Simulation summary

Within DFT-HSE06, Nb₃Ta₃As₃SbP₂ [C2] is found to have an energy of mixing from TaNbAsP and TaNbAsSb in the Imm2 structure of 44.95 meV/atom.